Computed values

O$_2$ on Ru(10-15) with 8.9 preadsorbed O atoms per nm², simulation cell of 1.35 nm² in the surface plane
functional: RPBE//rev-vdW-DF2
remark: the same calculation in rev-vdW-DF2 missed its lab check on clean surfaces; the layer rearranges into a higher form than its reference, and a lower one may exist; an adsorbed state may be short-lived; it may split as it lands; the search may have missed a lower arrangement of the layer
change in adsorption energy relative to the clean surface (positive = weaker binding): 1.53 eV

H* on Mo(110) with 1.7 pre-adsorbed C$_6$H$_6$* per nm², simulation cell of 1.75 nm² in the surface plane
functional: optB88-vdW//rev-vdW-DF2
remark: the same calculation in rev-vdW-DF2 missed its lab check on clean surfaces; the clean surface's cell may differ in width
change in adsorption energy relative to the clean surface (positive = weaker binding): -0.02 eV